r²SCAN run on a-InGaZnO₄, Ga atom (bonded to 4 O; 3.14 Å from the defect) at an O vacancy (charge +2; the missing O was bonded to 1 In, 1 Ga and 2 Zn; nearest metals Zn at 1.9 Å, Ga at 2.1 Å, Zn at 2.5 Å, In at 3.0 Å and Ga at 3.1 Å) (remark: such values missed their lab check; a learned potential made the glass) finished: ⁷¹Ga NMR quadrupolar coupling parameter C_Q = -17.5 MHz, EFG asymmetry parameter η = 0.64